## Na$_{6}$Cs$_{3}$SbAs$_{2}$O$_{12}$ (space group I222), [010]–[001] shear strain: +1.5%
DFT (r2SCAN) results
remark: doubtful
harmonic average of the effective mass of holes over crystal directions: 2.287 m_0

## Ga$_{2}$Ru$_{4}$MnMg (space group P4/mmm), at 7.5 GPa
r2SCAN+rVV10 results
theoretical bandgap: 0.0 eV